First-principles data

Within PET-MAD-S 1.6 (machine-learned potential), Ag5SbS4 (space group C2/m) is found to have a bulk modulus K of 66 GPa.
YHf3N4 (space group P6_3/mmc) was studied in r²SCAN, where its bulk modulus K equals 242 GPa.
CsRbCaFeH6 (space group P3m1) was studied in PET-OMat-S (machine-learned potential), where its bulk modulus K equals 17 GPa.
Within MACE-MPA-0 (machine-learned potential), Co4PtMn3 (space group R3m) is found to have a bulk modulus K of 88 GPa.
Within PBEsol, NaIn3Sb2Te2 (space group P-4m2) is found to have a bulk modulus K of 30 GPa.
Within PET-OMat-S (machine-learned potential), WRu2Zn (space group P4/mmm) is found to have a bulk modulus K of 219 GPa.
SmNiRuGe2 (space group I-4m2) was studied in MACE-MPA-0 (machine-learned potential), where its bulk modulus K equals 104 GPa.
Within HSE06, Hf4GaS8 (space group F-43m) (keeping the Ti4GaS8 lattice) is found to have a bulk modulus K of 123 GPa.